crystal & case & functional & remark & distance from Cr to its nearest atom [Å] \\
\hline
interstitial Cr solute atom in hydrogenated amorphous silicon carbonitride SiCN:H (39% H) & in the +2 charge state, mean over the most stable site of each cell & DFT-r2SCAN & this method missed its lab check; the glass is a bond-switching model & 1.97 \\